Relaxed structures from a DFT study of interstitial Ni at the Frank partial of vacancy type in Si (Fd-3m)

They can include metastable forms and reference structures, such as a clean host or a free molecule. Learned potentials proposed many of the starting structures, and made any amorphous part.

The defect in the dipole's cell (NiSi616), relaxed in r2SCAN:
617
Lattice="21.269 -20.057 -2.2998 19.0102 20.057 1.6686 0 0 15.3992" pbc="T T T"
Si 31.875 -7.062 -0.567
Si 34.046 -6.044 -0.591
Si 34.065 -3.647 -0.619
Si 29.588 -3.129 -0.594
Si 36.295 -2.786 -0.627
Si 23.001 -13.38 -0.361
Si 23.031 -11.028 -0.365
Si 29.718 -10.592 -0.449
Si 25.259 -10.153 -0.394
Si 25.291 -7.793 -0.392
Si 20.736 -7.296 -0.356
Si 27.48 -6.784 -0.435
Si 27.506 -4.403 -0.408
Si 22.933 -4.214 -0.353
Si 18.588 -1.136 -0.365
Si 18.443 -17.276 -0.34
Si 20.716 -16.522 -0.347
Si 20.745 -14.171 -0.341
Si 16.189 -13.32 -0.304
Si 16.202 -10.959 -0.295
Si 18.483 -10.34 -0.329
Si 18.497 -8.022 -0.336
Si 14.018 -6.884 -0.294
Si 20.73 -4.99 -0.348
Si 14.034 -4.55 -0.329
Si 16.339 -4.171 -0.343
Si 22.736 -1.936 -0.294
Si 24.837 -1.096 -0.282
Si 11.761 -9.719 -0.197
Si 11.729 -7.331 -0.165
Si 7.362 -6.056 -0.085
Si 24.81 1.166 -0.136
Si 7.395 -3.637 -0.044
Si 9.663 -2.887 -0.048
Si 2.823 -0.38 0.042
Si 27.085 1.37 0.02
Si 7.314 0.44 0.13
Si 9.548 -0.348 0.24
Si 30.708 0.395 1.077
Si 32.95 -0.415 1.187
Si 30.779 -3.914 1.296
Si 32.932 -2.858 1.299
Si 13.174 -1.369 1.277
Si 39.707 -0.378 1.303
Si 37.46 0.396 1.279
Si 30.74 -6.335 1.357
Si 15.451 -1.138 1.435
Si 30.627 2.92 1.362
Si 32.895 3.661 1.362
Si 32.926 6.077 1.405
Si 26.373 -13.252 1.536
Si 26.4 -10.875 1.525
Si 28.58 -9.875 1.482
Si 28.623 -7.485 1.469
Si 24.123 -7.133 1.541
Si 26.305 -3.835 1.538
Si 15.427 1.127 1.532
Si 28.555 7.347 1.484
Si 28.523 9.735 1.516
Si 21.866 -17.285 1.575
Si 24.123 -16.487 1.568
Si 17.321 -14.125 1.613
Si 24.145 -14.123 1.56
Si 19.599 -13.422 1.588
Si 19.625 -11.083 1.59
Si 21.879 -10.313 1.564
Si 15.111 -10.097 1.638
Si 21.896 -7.98 1.564
Si 15.107 -7.752 1.626
Si 17.396 -7.243 1.592
Si 17.416 -4.945 1.583
Si 24.12 -4.805 1.569
Si 19.634 -4.226 1.579
Si 12.965 -3.657 1.595
Si 19.602 -1.92 1.568
Si 21.743 -1.145 1.633
Si 17.534 1.95 1.607
Si 26.251 4.562 1.649
Si 26.267 6.897 1.612
Si 21.803 10.357 1.649
Si 24.084 10.977 1.615
Si 24.098 13.339 1.624
Si 12.837 -10.649 1.711
Si 25.937 -1.53 1.696
Si 21.694 1.154 1.684
Si 17.357 4.228 1.68
Si 23.945 4.184 1.661
Si 12.774 4.423 1.739
Si 19.557 5.006 1.67
Si 19.549 7.313 1.676
Si 14.993 7.809 1.714
Si 21.787 8.039 1.655
Si 15.026 10.168 1.714
Si 17.255 11.044 1.685
Si 17.285 13.396 1.681
Si 19.54 14.188 1.661
Si 19.569 16.538 1.668
Si 21.842 17.292 1.66
Si 8.415 -7.001 1.823
Si 10.659 -6.373 1.786
Si 10.662 -3.953 1.835
Si 23.838 1.914 1.789
Si 12.804 6.801 1.753
Si 10.574 10.594 1.762
Si 3.981 -3.553 1.909
Si 6.251 -2.803 1.899
Si 3.998 2.803 1.943
Si 10.693 3.148 1.932
Si 6.233 3.663 1.934
Si 6.244 6.058 1.909
Si 8.422 7.059 1.876
Si 6.198 -0.389 2.029
Si 27.695 0.176 2.012
Si 3.962 0.409 1.979
Si 10.565 0.682 2.222
Ni 27.973 -2.033 2.543
Si 29.777 -0.674 2.948
Si 12.602 -0.119 3.144
Si 34.079 0.403 3.138
Si 34.053 -3.649 3.235
Si 36.287 -2.787 3.228
Si 36.318 -0.393 3.19
Si 31.869 -7.05 3.294
Si 34.045 -6.044 3.26
Si 29.701 -3.221 3.252
Si 34.032 2.818 3.271
Si 36.303 3.568 3.261
Si 29.626 3.972 3.335
Si 31.871 7.02 3.347
Si 29.717 -10.589 3.402
Si 27.482 -6.783 3.398
Si 27.521 -4.402 3.45
Si 16.447 -1.902 3.38
Si 29.628 6.391 3.385
Si 18.443 -17.277 3.51
Si 20.716 -16.522 3.502
Si 20.745 -14.172 3.508
Si 23.001 -13.381 3.488
Si 16.187 -13.324 3.546
Si 23.031 -11.029 3.484
Si 18.482 -10.342 3.521
Si 25.26 -10.155 3.455
Si 18.496 -8.023 3.514
Si 25.293 -7.795 3.454
Si 20.735 -7.297 3.494
Si 20.724 -4.99 3.502
Si 14.034 -4.55 3.521
Si 16.339 -4.171 3.507
Si 22.923 -4.21 3.5
Si 18.589 -1.136 3.485
Si 18.538 1.164 3.536
Si 14.219 1.583 3.451
Si 25.178 7.768 3.543
Si 25.175 10.113 3.531
Si 27.448 10.667 3.459
Si 16.2 -10.961 3.555
Si 14.018 -6.884 3.556
Si 22.723 -1.932 3.573
Si 20.68 1.936 3.599
Si 27.321 3.677 3.578
Si 13.973 3.869 3.639
Si 20.65 4.242 3.592
Si 16.162 4.821 3.614
Si 22.868 4.96 3.585
Si 16.16 7.148 3.631
Si 22.889 7.258 3.576
Si 18.386 7.996 3.605
Si 18.406 10.329 3.605
Si 13.886 10.889 3.644
Si 20.659 11.099 3.579
Si 13.914 13.266 3.632
Si 20.686 13.438 3.581
Si 16.141 14.139 3.609
Si 22.963 14.14 3.557
Si 16.162 16.502 3.602
Si 18.419 17.301 3.595
Si 11.761 -9.719 3.653
Si 11.729 -7.33 3.685
Si 24.821 -1.098 3.662
Si 24.846 1.167 3.738
Si 11.669 7.496 3.691
Si 11.707 9.885 3.686
Si 7.361 -6.056 3.764
Si 7.394 -3.637 3.806
Si 9.663 -2.887 3.802
Si 9.562 6.328 3.8
Si 2.823 -0.38 3.892
Si 0.576 0.394 3.867
Si 27.129 1.387 3.895
Si 7.368 2.877 3.863
Si 9.548 3.896 3.85
Si 7.314 0.44 3.979
Si 9.548 -0.348 4.09
Si 30.738 0.351 4.938
Si 32.974 -0.427 5.045
Si 13.174 -1.369 5.127
Si 37.459 0.396 5.127
Si 30.733 -6.327 5.229
Si 30.759 -3.905 5.221
Si 32.928 -2.864 5.166
Si 39.707 -0.378 5.152
Si 30.619 2.901 5.22
Si 32.888 3.652 5.214
Si 28.577 -9.867 5.331
Si 28.614 -7.473 5.321
Si 15.452 -1.138 5.284
Si 32.923 6.071 5.255
Si 28.556 7.349 5.334
Si 21.866 -17.285 5.425
Si 24.124 -16.486 5.418
Si 24.145 -14.123 5.41
Si 19.599 -13.422 5.438
Si 26.373 -13.251 5.386
Si 19.625 -11.083 5.44
Si 26.4 -10.874 5.375
Si 21.879 -10.314 5.414
Si 21.898 -7.982 5.413
Si 17.395 -7.244 5.442
Si 24.125 -7.136 5.388
Si 17.414 -4.946 5.433
Si 24.118 -4.809 5.413
Si 19.631 -4.226 5.43
Si 26.308 -3.864 5.391
Si 12.965 -3.657 5.444
Si 19.589 -1.921 5.424
Si 15.426 1.127 5.381
Si 28.524 9.736 5.366
Si 17.322 -14.125 5.463
Si 15.109 -10.098 5.488
Si 15.106 -7.754 5.476
Si 21.727 -1.147 5.494
Si 21.694 1.153 5.532
Si 17.534 1.95 5.456
Si 17.356 4.229 5.529
Si 23.943 4.192 5.514
Si 26.249 4.568 5.5
Si 19.556 5.006 5.52
Si 26.267 6.902 5.463
Si 19.548 7.313 5.525
Si 21.787 8.039 5.504
Si 21.803 10.357 5.498
Si 17.254 11.044 5.535
Si 24.084 10.977 5.464
Si 24.098 13.339 5.473
Si 17.285 13.396 5.531
Si 19.54 14.188 5.511
Si 19.569 16.538 5.517
Si 21.842 17.292 5.51
Si 12.836 -10.651 5.56
Si 10.659 -6.372 5.635
Si 26.073 -1.576 5.557
Si 23.835 1.923 5.639
Si 12.774 4.423 5.588
Si 12.803 6.801 5.603
Si 14.993 7.809 5.563
Si 15.026 10.169 5.564
Si 10.57 10.602 5.618
Si 8.415 -7.001 5.673
Si 10.662 -3.953 5.685
Si 6.251 -2.803 5.748
Si 8.421 7.062 5.727
Si 3.981 -3.553 5.759
Si 3.962 0.409 5.828
Si 3.998 2.803 5.793
Si 10.693 3.148 5.782
Si 6.233 3.664 5.784
Si 6.244 6.059 5.759
Si 6.198 -0.388 5.878
Si 27.682 0.131 5.877
Si 10.565 0.682 6.072
Si 29.715 -0.673 6.803
Si 36.325 -0.393 7.043
Si 12.601 -0.119 6.994
Si 34.089 0.404 6.992
Si 31.871 -7.058 7.15
Si 34.046 -6.047 7.112
Si 34.062 -3.651 7.091
Si 29.583 -3.135 7.105
Si 36.293 -2.788 7.08
Si 34.034 2.818 7.121
Si 36.304 3.568 7.11
Si 29.716 -10.588 7.25
Si 16.442 -1.902 7.232
Si 29.622 3.971 7.184
Si 29.625 6.39 7.234
Si 31.869 7.018 7.196
Si 23.001 -13.381 7.338
Si 23.031 -11.029 7.334
Si 25.259 -10.155 7.306
Si 25.291 -7.795 7.306
Si 20.736 -7.298 7.343
Si 27.481 -6.789 7.265
Si 27.505 -4.412 7.291
Si 22.923 -4.214 7.345
Si 18.581 -1.135 7.339
Si 14.217 1.583 7.3
Si 27.448 10.667 7.309
Si 18.444 -17.276 7.36
Si 20.717 -16.522 7.352
Si 20.745 -14.172 7.358
Si 16.187 -13.324 7.396
Si 16.2 -10.962 7.405
Si 18.482 -10.342 7.37
Si 18.497 -8.024 7.364
Si 14.017 -6.884 7.406
Si 20.724 -4.991 7.351
Si 14.032 -4.55 7.371
Si 16.337 -4.172 7.357
Si 22.749 -1.935 7.412
Si 18.538 1.165 7.385
Si 20.68 1.937 7.447
Si 27.318 3.674 7.426
Si 20.649 4.243 7.442
Si 22.866 4.965 7.437
Si 22.888 7.262 7.427
Si 25.178 7.77 7.394
Si 25.175 10.114 7.381
Si 20.659 11.099 7.428
Si 20.686 13.438 7.431
Si 22.963 14.14 7.406
Si 18.42 17.301 7.445
Si 11.76 -9.719 7.503
Si 11.729 -7.331 7.535
Si 24.858 -1.113 7.475
Si 13.972 3.869 7.488
Si 16.161 4.822 7.464
Si 16.16 7.149 7.48
Si 11.669 7.495 7.54
Si 18.386 7.997 7.455
Si 11.707 9.885 7.536
Si 18.405 10.329 7.455
Si 13.886 10.889 7.494
Si 13.914 13.266 7.483
Si 16.141 14.138 7.459
Si 16.163 16.502 7.452
Si 7.361 -6.055 7.614
Si 24.83 1.153 7.582
Si 9.562 6.327 7.65
Si 7.395 -3.636 7.656
Si 9.663 -2.887 7.652
Si 2.823 -0.38 7.741
Si 0.576 0.394 7.717
Si 27.108 1.384 7.74
Si 7.368 2.877 7.712
Si 9.548 3.896 7.7
Si 7.314 0.441 7.829
Si 9.548 -0.347 7.94
Si 30.736 0.361 8.78
Si 32.972 -0.425 8.89
Si 30.739 -3.884 9.028
Si 32.92 -2.863 9.007
Si 13.17 -1.368 8.977
Si 39.709 -0.378 9.003
Si 37.463 0.396 8.979
Si 30.726 -6.316 9.07
Si 15.447 -1.138 9.135
Si 30.621 2.903 9.066
Si 32.89 3.652 9.063
Si 32.923 6.072 9.105
Si 26.373 -13.252 9.236
Si 26.401 -10.875 9.225
Si 28.581 -9.875 9.183
Si 28.619 -7.485 9.176
Si 24.124 -7.134 9.239
Si 26.308 -3.855 9.238
Si 15.425 1.127 9.229
Si 28.554 7.348 9.184
Si 28.523 9.736 9.216
Si 21.867 -17.285 9.274
Si 24.124 -16.486 9.268
Si 17.322 -14.124 9.312
Si 24.146 -14.123 9.26
Si 19.599 -13.422 9.288
Si 19.625 -11.083 9.29
Si 21.879 -10.313 9.264
Si 15.109 -10.098 9.337
Si 21.898 -7.981 9.264
Si 15.106 -7.754 9.325
Si 17.395 -7.244 9.292
Si 17.414 -4.946 9.283
Si 24.12 -4.807 9.259
Si 19.631 -4.227 9.279
Si 12.964 -3.657 9.294
Si 19.601 -1.921 9.268
Si 21.743 -1.148 9.332
Si 17.531 1.951 9.304
Si 26.249 4.566 9.349
Si 26.266 6.9 9.313
Si 21.802 10.36 9.348
Si 24.084 10.978 9.314
Si 24.098 13.34 9.323
Si 12.836 -10.651 9.41
Si 26.063 -1.568 9.406
Si 21.692 1.152 9.381
Si 17.355 4.229 9.379
Si 23.944 4.187 9.36
Si 12.774 4.423 9.438
Si 19.555 5.007 9.369
Si 19.548 7.314 9.375
Si 14.993 7.809 9.413
Si 21.786 8.042 9.354
Si 15.026 10.169 9.414
Si 17.254 11.044 9.385
Si 17.285 13.396 9.381
Si 19.54 14.187 9.361
Si 19.569 16.538 9.367
Si 21.842 17.292 9.359
Si 8.415 -7.001 9.522
Si 10.658 -6.373 9.485
Si 10.661 -3.954 9.535
Si 23.833 1.917 9.484
Si 12.803 6.801 9.453
Si 10.572 10.597 9.47
Si 3.982 -3.552 9.609
Si 6.251 -2.803 9.598
Si 3.998 2.803 9.643
Si 10.692 3.149 9.632
Si 6.233 3.664 9.634
Si 6.244 6.059 9.609
Si 8.421 7.062 9.575
Si 6.198 -0.388 9.728
Si 27.68 0.133 9.722
Si 3.962 0.409 9.678
Si 10.565 0.683 9.922
Si 29.718 -0.667 10.648
Si 12.601 -0.118 10.845
Si 34.087 0.404 10.841
Si 34.052 -3.649 10.937
Si 29.594 -3.135 10.945
Si 36.288 -2.787 10.927
Si 36.323 -0.393 10.891
Si 31.864 -7.047 10.995
Si 34.042 -6.044 10.961
Si 34.034 2.818 10.971
Si 36.304 3.569 10.96
Si 29.622 3.969 11.033
Si 31.869 7.018 11.046
Si 29.718 -10.59 11.103
Si 27.483 -6.79 11.113
Si 27.513 -4.413 11.133
Si 16.444 -1.902 11.079
Si 29.625 6.389 11.083
Si 18.444 -17.276 11.209
Si 20.717 -16.522 11.202
Si 20.746 -14.171 11.208
Si 23.001 -13.381 11.188
Si 16.187 -13.323 11.246
Si 23.031 -11.028 11.184
Si 18.482 -10.342 11.22
Si 25.26 -10.155 11.155
Si 18.496 -8.023 11.213
Si 25.292 -7.795 11.156
Si 20.735 -7.298 11.193
Si 20.725 -4.991 11.2
Si 14.033 -4.55 11.221
Si 16.338 -4.172 11.207
Si 22.925 -4.214 11.193
Si 18.585 -1.136 11.181
Si 18.533 1.164 11.233
Si 14.219 1.583 11.151
Si 25.177 7.769 11.243
Si 25.175 10.114 11.231
Si 27.447 10.668 11.158
Si 16.2 -10.961 11.254
Si 14.017 -6.884 11.256
Si 22.745 -1.935 11.261
Si 24.852 -1.11 11.321
Si 20.674 1.937 11.293
Si 27.318 3.674 11.275
Si 13.973 3.868 11.338
Si 20.649 4.243 11.29
Si 16.161 4.821 11.314
Si 22.865 4.966 11.282
Si 16.16 7.148 11.33
Si 22.887 7.263 11.274
Si 18.387 7.996 11.305
Si 18.406 10.329 11.305
Si 13.886 10.888 11.345
Si 20.66 11.099 11.279
Si 13.915 13.265 11.335
Si 20.687 13.438 11.281
Si 16.142 14.138 11.31
Si 22.964 14.141 11.256
Si 16.165 16.501 11.304
Si 18.422 17.301 11.296
Si 11.76 -9.719 11.353
Si 11.729 -7.331 11.385
Si 24.828 1.155 11.43
Si 11.669 7.494 11.392
Si 11.708 9.883 11.389
Si 7.361 -6.056 11.464
Si 7.394 -3.637 11.506
Si 9.663 -2.887 11.501
Si 9.548 3.897 11.55
Si 9.561 6.329 11.499
Si 2.824 -0.38 11.592
Si 0.578 0.395 11.567
Si 27.105 1.385 11.587
Si 7.367 2.877 11.562
Si 7.313 0.441 11.679
Si 9.548 -0.348 11.79
Si 30.737 0.363 12.63
Si 32.973 -0.424 12.741
Si 13.174 -1.368 12.827
Si 37.461 0.397 12.829
Si 30.724 -6.312 12.921
Si 30.733 -3.878 12.881
Si 32.918 -2.861 12.859
Si 39.708 -0.378 12.852
Si 30.622 2.904 12.916
Si 32.891 3.654 12.912
Si 28.58 -9.872 13.034
Si 28.617 -7.48 13.028
Si 15.452 -1.138 12.984
Si 32.923 6.073 12.954
Si 28.554 7.349 13.032
Si 21.866 -17.285 13.124
Si 24.124 -16.486 13.118
Si 24.145 -14.123 13.11
Si 19.599 -13.421 13.138
Si 26.373 -13.251 13.086
Si 19.626 -11.082 13.14
Si 26.4 -10.874 13.075
Si 21.879 -10.313 13.114
Si 21.898 -7.981 13.113
Si 17.395 -7.244 13.141
Si 24.125 -7.135 13.089
Si 17.416 -4.946 13.133
Si 24.121 -4.808 13.107
Si 19.634 -4.226 13.129
Si 26.313 -3.865 13.082
Si 12.965 -3.657 13.144
Si 19.594 -1.921 13.115
Si 15.427 1.127 13.081
Si 28.523 9.737 13.065
Si 17.323 -14.124 13.162
Si 15.109 -10.098 13.187
Si 15.106 -7.753 13.175
Si 26.078 -1.577 13.234
Si 21.734 -1.147 13.177
Si 21.682 1.153 13.227
Si 17.534 1.95 13.156
Si 17.356 4.228 13.229
Si 23.942 4.196 13.207
Si 26.25 4.563 13.2
Si 19.556 5.006 13.219
Si 26.266 6.899 13.163
Si 19.548 7.313 13.225
Si 21.787 8.039 13.205
Si 21.803 10.358 13.199
Si 17.256 11.043 13.235
Si 24.084 10.977 13.164
Si 24.098 13.34 13.173
Si 17.287 13.396 13.231
Si 19.542 14.188 13.211
Si 19.572 16.538 13.217
Si 21.844 17.292 13.209
Si 12.836 -10.651 13.259
Si 10.659 -6.373 13.335
Si 23.818 1.929 13.322
Si 12.775 4.421 13.288
Si 12.805 6.797 13.302
Si 14.994 7.808 13.263
Si 15.028 10.168 13.264
Si 10.569 10.604 13.318
Si 8.415 -7.002 13.372
Si 10.661 -3.953 13.385
Si 6.251 -2.803 13.448
Si 8.421 7.061 13.427
Si 3.982 -3.553 13.459
Si 3.962 0.409 13.529
Si 3.998 2.803 13.493
Si 10.693 3.148 13.481
Si 6.233 3.664 13.484
Si 6.243 6.059 13.459
Si 6.198 -0.389 13.578
Si 27.685 0.127 13.561
Si 10.565 0.682 13.771
Si 29.718 -0.661 14.501
Si 36.322 -0.392 14.741
Si 12.602 -0.119 14.694
Si 34.085 0.406 14.694
Si 34.036 2.821 14.82
Si 36.305 3.569 14.809
Si 16.447 -1.902 14.93
Si 29.62 3.973 14.881
Si 29.623 6.391 14.931
Si 31.868 7.018 14.896
Si 14.219 1.583 15.001
Si 27.448 10.667 15.009
Si 18.539 1.164 15.086
Si 20.681 1.937 15.149
Si 27.319 3.664 15.127
Si 20.65 4.243 15.141
Si 22.867 4.962 15.136
Si 22.889 7.26 15.127
Si 25.178 7.768 15.093
Si 25.175 10.113 15.081
Si 20.66 11.099 15.129
Si 20.687 13.438 15.131
Si 22.963 14.14 15.107
Si 16.167 16.502 15.149
Si 18.423 17.302 15.143
Si 13.973 3.868 15.189
Si 16.162 4.821 15.164
Si 16.16 7.148 15.18
Si 11.67 7.492 15.238
Si 18.387 7.996 15.155
Si 11.71 9.88 15.231
Si 18.406 10.328 15.155
Si 13.887 10.888 15.193
Si 13.916 13.265 15.181
Si 16.142 14.138 15.158
Si 9.562 6.326 15.349
Si 0.576 0.394 15.417
Si 7.368 2.877 15.412
Si 9.549 3.895 15.4
